Compound, Space group, Method, Remark, Result
Sr-Ag-Zn compound Sr2Ag5Zn2, P4/mmm, r2SCAN, elastically unstable, calculated density 7.08 g/cm^3
CuTc2O8 (copper technetium oxide), P-1, r2SCAN+rVV10, -, distance between the nearest technetium and oxygen atoms 1.69 Å; distance between the nearest copper and oxygen atoms 1.91 Å
Gd-In compound GdIn, Pmmm, r2SCAN, -, indium 5p occupation number per atom 2.1; centroid of the occupied In 5p PDOS (E_F = 0) -1.93 eV
Sr2Rh3IrAs4 (strontium rhodium iridium arsenide), P-4m2, r2SCAN, -, K_0 121 GPa